Simulation summary

We ran r2SCAN on a Ga atom (with a share of the trapped electrons; neighbours O at 1.86, 1.88 and 2.03 Å; nearest metal Zn at 2.42 Å; 1.43 Å from the defect) at an O vacancy (charge 0; the missing O was bonded to 1 Ga and 2 Zn; nearest metals Ga at 1.4 Å, Zn at 1.8 Å, Ga at 2.9 Å, Zn at 3.1 Å and Ga at 3.8 Å) in low-density a-InGaZnO<sub>4</sub> (ρ = 5.53 g/cm³) (remark: a learned potential made the glass) and found that its gain of s electrons in the atom's sphere (relative to the same atom without the defect) is 0.11.